DFT results

optB88-vdW//rev-vdW-DF2 predicts that the reaction Mo(C6H6)* → Mo(cyclo[CCHCHCHCHCH])* + H* on Mo(111) (remark: the same calculation in rev-vdW-DF2 missed its lab check) has an activation barrier from the adsorbed reactant of 0.94 eV.
optB88-vdW//rev-vdW-DF2 predicts that the elementary step cyclo[C(CCH)CCHCHCH]* → cyclo[C(CCH)CCCHCH]* + H* on the Ir(211) surface (remark: the same calculation in rev-vdW-DF2 missed its lab check) has an activation barrier from the adsorbed reactant of 1.17 eV.
r²SCAN+rVV10//rev-vdW-DF2 gives the reaction C2H4* → 2 CH2* on Si-terminated ZrSi2(021) (axes c < a < b) (remark: the same calculation in rev-vdW-DF2 missed its lab check) an activation barrier from the adsorbed reactant of 0.77 eV and an energy of the transition state relative to the gas-phase reactant of -0.68 eV.
optB88-vdW//rev-vdW-DF2 gives the reaction Ru(C6H6)(chd)* → Ru(cyclo[CH2CHCHCHCHCH])(C6H6)* + H* on Ru(10-15) (chd: 1,3-cyclohexadiene) (remark: the same calculation in rev-vdW-DF2 missed its lab check; DFT didn't follow the whole path) an activation barrier from the adsorbed reactant of 0.45 eV and an energy of the transition state relative to the gas-phase reactant of -3.34 eV.
rev-vdW-DF2 predicts that the reaction RuCp2* → Ru(cyclo[CCHCHCHCH])(Cp)* + H* on Al-terminated RuAl(100) (remark: this method missed its lab check; the barrier may be too low, as DFT didn't follow the whole path) has an activation barrier from the adsorbed reactant of 0.97 eV and an energy of the transition state relative to the gas-phase reactant of 0.41 eV.
RPBE//rev-vdW-DF2 predicts that the elementary step CHNH* → CNH* + H* at the Si/Ti-terminated (0001) surface of Ti5Si3 (remark: its magnetic state may differ from rev-vdW-DF2's; the program warned about an electronic state; the barrier may be too low, as DFT didn't follow the whole path) has an activation barrier from the adsorbed reactant of 1.11 eV.
r²SCAN+rVV10//rev-vdW-DF2 gives SiH3CH3_ads → SiH2CH3_ads + H_ads on silicon-terminated tetragonal WSi2(112) (remark: the same calculation in rev-vdW-DF2 missed its lab check) an activation barrier from the adsorbed reactant of 0.34 eV and an energy of the transition state relative to the gas-phase reactant of 0.02 eV.
RPBE//rev-vdW-DF2 predicts that the reaction MoO(HCl)N* → MoON* + HCl* on Mo/N-terminated β-Mo2N(001) has an activation barrier from the adsorbed reactant of 0.40 eV.